Calculated properties

Compound, Symmetry, System, Functional, Result
C₂₀H₁₆Br₂, P1̄, at 3 GPa, HSE06+D3, longest center-to-vertex distance in the H coordination polyhedron 1.083 Å; relative volume change -15.63 %
C₆H₃F₃, C2/c, at 6 GPa, r²SCAN+D3(BJ), longest center-to-vertex distance in the H coordination polyhedron 1.074 Å; relative volume change -21.56 %
C₁₄H₄S₁₂, P1̄, +1.2% biaxial strain in the (010) plane, r²SCAN+D3(BJ), longest center-to-vertex distance in the H coordination polyhedron 1.084 Å; out-of-plane strain ε_⊥ for the (010) orientation -0.661 %
C16H4Cl4N4, P-1, -, HSE06+D3, longest center-to-vertex distance in the H coordination polyhedron 1.083 Å